DFT results

An Os_Fe center in filled skutterudite BaFe₄Sb₁₂ (1 in 8) was studied in LDA, where its density of states within about 0.4 eV of the Fermi energy equals 0.778 states/eV per atom, its degree of spin polarisation around EF equals -31.64 %, its total spin magnetic moment of the cell equals 3.319 Bohr magnetons and its highest spin magnetic moment among all atomic sites equals 0.522 Bohr magnetons.